Computed values

| Formula | Case | Functional | Remark | Work function after adsorption [eV] |
|---|---|---|---|---|
| Mo(110), with half a layer of O in threefold hollows (2×1) | intact adsorbed thiophene, coverage 0.89 per nm² | r²SCAN on r²SCAN+rVV10 geometries | - | 4.36 |
| adsorbate-free Ru(0001) | reacted tricarbonyl(2,3-dimethylbutadiene)ruthenium (split into C8H10O2Ru (on Ru) and CO (on Ru)), at a coverage of 0.99/nm² | r²SCAN on r²SCAN+rVV10 geometries | other products may be lower | 4.48 |
| Ir(111) with one fcc-bound O atom per four top-layer Ir atoms (2×2 periodicity) | reacted ZnMe2 (split into CH3Zn (on Ir) and CH3 (on Ir)), at a coverage of 0.98/nm² | r²SCAN on r²SCAN+rVV10 geometries | other products may be lower | 5.49 |
| bare NiSi(010), in the setting Pnma, whose b is the shortest axis | reacted SF6 (split into F3S (on Ni) and 3 × F (on Si)), coverage 0.89 per nm² | r²SCAN on r²SCAN+rVV10 geometries | the thin slab distorts; the surface is metastable, as it has a lower form; other products may be lower | 5.02 |
| pristine RuAl(110) | intact adsorbed (benzene)(1,3-cyclohexadiene)ruthenium, at a coverage of 1.00/nm² | r²SCAN on r²SCAN+rVV10 geometries | partly dissociated, with a bond stretched by over 18%; at best metastable, as a reacted form is lower | 3.30 |
| pristine TiN(100) | intact adsorbed PH3, at a coverage of 0.86/nm² | r²SCAN on r²SCAN+rVV10 geometries | - | 2.41 |
| adsorbate-free Rh(111) | reacted PH3 (split into HP (on Rh) and 2 × H (on Rh)), at a coverage of 1.01/nm² | r²SCAN on r²SCAN+rVV10 geometries | other products may be lower | 4.86 |
| adsorbate-free Cu(111) | intact adsorbed Ge2H6, at a coverage of 1.14/nm² | r²SCAN on r²SCAN+rVV10 geometries | partly dissociated, with a bond stretched by over 18%; at best metastable, as a reacted form is lower | 4.50 |
| clean C54-TiSi2(001) | intact adsorbed H2, at a coverage of 0.64/nm² | r²SCAN on r²SCAN+rVV10 geometries | the thin slab distorts; the surface is metastable, as it has a lower form | 3.69 |
| bare W(110) | adsorbed product of the step RuCp2 → Ru(C5H5)* + C5H5*, coverage 0.88 per nm² | r²SCAN on r²SCAN+rVV10 geometries | the product may have lower forms | 4.10 |
| clean CoSi2(111) with the surface stacking sequence Si/Co/Si | reacted CF (split into C (on Si) and F (on Si)), at a coverage of 0.91/nm² | r²SCAN on r²SCAN+rVV10 geometries | other products may be lower | 5.29 |
| pristine NiAl(110) | reacted GaEt3 (split into C4H10Ga (on Al and Ni) and C2H5 (on Al and Ni)), at a coverage of 1.08/nm² | r²SCAN on r²SCAN+rVV10 geometries | other products may be lower | 4.13 |